## clean Mo(110) vs. a-Si3N4 bearing 4.3 NH2/nm² and 4.3 NH/nm², initial uptake of bis(tert-butylimido)bis(dimethylamido)molybdenum after the inhibitor 3-hexyne (100 Pa; a full layer wherever it stays), precursor at 10 Pa
transition-state theory on r2SCAN+rVV10 (no better than guessing on published processes) results
remark: this method missed its lab check on sticking probabilities; first steps on ideal surfaces, not a film's selectivity; one patch of a glass that a learned potential made; the slab has a lower form; this approach missed its lab check on selectivity; uptake on Mo(110) is rough
log10[uptake rate on Mo(110) / uptake rate on Si3N4] at 150 °C: -43.5
log10[uptake rate on Mo(110) / uptake rate on Si3N4] at 250 °C: -35.6
log10[uptake rate on Mo(110) / uptake rate on Si3N4] at 350 °C: -30.2